Simulation summary

At the r2SCAN+U level, ZnMnFe$_4$O$_8$ [F$\bar{4}$3m] shows a ρ of 5.12 g/cc and a formation energy with respect to competing phases of 0 meV/atom. As measured, Mn0.5Zn0.5Fe2O4 (alloy, spinel, Fd-3m) has a density of 5240.5 kg/m³ (powder, nanostructure, X-ray density, nanocrystalline, nominal composition, secondary Fe2O3 phase present, X-ray diffraction). According to r2SCAN, VAlB [Cmcm] has a ρ of 4.53 g/cc, a formation energy with respect to competing phases of 45 meV/atom, a cohesive energy per atom of 5.40 eV per atom and a N(E$_F$) of 0.52 per eV per atom. According to r2SCAN, Cu6MnTaSe8 [F-43m] has a ρ of 5.78 g/cc, a formation energy with respect to competing phases of 18 meV/atom and a cohesive energy per atom of 3.90 eV per atom. At the r2SCAN+rVV10 level, HfZr5N3 [Cmmm] shows a ρ of 7.85 g/cc, a formation energy with respect to competing phases of 3 meV/atom, a cohesive energy per atom of 7.09 eV per atom and a N(E$_F$) of 0.42 per eV per atom. At the r2SCAN+rVV10 level, CaLa$_2$Sb$_2$ [P4/mbm] shows a ρ of 5.79 g/cc, a formation energy with respect to competing phases of -8 meV/atom, a cohesive energy per atom of 4.52 eV per atom and a N(E$_F$) of 0.30 per eV per atom. According to r2SCAN, CuHg$_2$InS$_4$ [I$\bar{4}$] has a ρ of 6.25 g/cc, a formation energy with respect to competing phases of 10 meV/atom, a cohesive energy per atom of 2.80 eV per atom and a N(E$_F$) of 0.00 per eV per atom. At the r2SCAN level, Y$_2$CF$_2$ [P$\bar{3}$m1] shows a ρ of 5.15 g/cc, a formation energy with respect to competing phases of -105 meV/atom and a cohesive energy per atom of 6.23 eV per atom. At the r2SCAN level, CuSbS [Pnma] shows a ρ of 5.36 g/cc, a formation energy with respect to competing phases of 39 meV/atom and a cohesive energy per atom of 3.33 eV per atom. According to r2SCAN+rVV10, CuGeAsSe [Pca21] has a ρ of 5.61 g/cc, a formation energy with respect to competing phases of 7 meV/atom and a cohesive energy per atom of 3.66 eV per atom. According to r2SCAN+rVV10, Ba$_2$NiZn [R3m] has a ρ of 4.78 g/cc, a formation energy with respect to competing phases of 43 meV/atom, a cohesive energy per atom of 2.85 eV per atom and a N(E$_F$) of 0.62 per eV per atom. According to r2SCAN, MgPt$_3$Ga$_3$ [R3m] has a ρ of 12.09 g/cc, a formation energy with respect to competing phases of 29 meV/atom, a cohesive energy per atom of 4.60 eV per atom and a N(E$_F$) of 0.19 per eV per atom. At the r2SCAN level, Sm$_3$Cu$_4$Ge$_4$ [Immm] shows a ρ of 8.26 g/cc, a formation energy with respect to competing phases of -1 meV/atom and a N(E$_F$) of 0.20 per eV per atom. According to r2SCAN+U, GaV$_3$O$_9$ [C2/m] has a ρ of 3.95 g/cc and a formation energy with respect to competing phases of 40 meV/atom. At the r2SCAN level, PbSnO$_4$ [I$\bar{4}$] shows a ρ of 5.10 g/cc, a formation energy with respect to competing phases of 433 meV/atom and a cohesive energy per atom of 3.89 eV per atom. According to r2SCAN+rVV10, Zn$_4$Se$_3$S [P$\bar{4}$3m] has a ρ of 5.09 g/cc, a formation energy with respect to competing phases of 7 meV/atom and a cohesive energy per atom of 3.10 eV per atom. At the r2SCAN level, Sr$_3$Ga$_2$O$_6$ [R$\bar{3}$m] shows a ρ of 4.64 g/cc, a formation energy with respect to competing phases of 53 meV/atom and a cohesive energy per atom of 5.17 eV per atom. At the r2SCAN level, fcc Zn shows a ρ of 7.57 g/cc, a formation energy with respect to competing phases of 31 meV/atom, a cohesive energy per atom of 1.43 eV per atom and a N(E$_F$) of 0.29 per eV per atom. In the lab, Zn (P63/mmc) shows a density of 7.15 g/cm³ (293 K). In the lab, Zn (hcp, P63/mmc) shows a cohesive energy of 1.35 eV per atom (0 K). According to r2SCAN, Cd$_3$BeS$_4$ [I$\bar{4}$2m] has a ρ of 4.47 g/cc, a formation energy with respect to competing phases of 32 meV/atom and a cohesive energy per atom of 3.23 eV per atom. At the r2SCAN+rVV10 level, HgIn$_4$Te$_3$ [P2/c] shows a ρ of 7.37 g/cc, a formation energy with respect to competing phases of 42 meV/atom, a cohesive energy per atom of 2.63 eV per atom and a N(E$_F$) of 0.31 per eV per atom. At the r2SCAN+rVV10 level, Mg$_2$InSbN$_4$ [Pmn2$_1$] shows a ρ of 5.12 g/cc, a formation energy with respect to competing phases of -1 meV/atom and a cohesive energy per atom of 4.03 eV per atom. According to r2SCAN, Ag2CuAsS4 [Pmn21] has a ρ of 4.79 g/cc, a formation energy with respect to competing phases of 25 meV/atom and a cohesive energy per atom of 3.22 eV per atom. According to r2SCAN+rVV10, In$_3$GaO$_6$ [R3] has a ρ of 7.19 g/cc, a formation energy with respect to competing phases of 37 meV/atom and a cohesive energy per atom of 4.74 eV per atom. At the r2SCAN+rVV10 level, CsYCdSe$_3$ [Cmcm] shows a ρ of 5.09 g/cc, a formation energy with respect to competing phases of -7 meV/atom and a cohesive energy per atom of 4.04 eV per atom. Experimentally, it has a density of 5.114 g/cm³ (orthorhombic, 153 K, calculated from X-ray cell). At the r2SCAN level, YAu$_6$Si$_2$ [P4/mmm] shows a ρ of 13.57 g/cc, a formation energy with respect to competing phases of 10 meV/atom, a cohesive energy per atom of 4.14 eV per atom and a N(E$_F$) of 0.31 per eV per atom.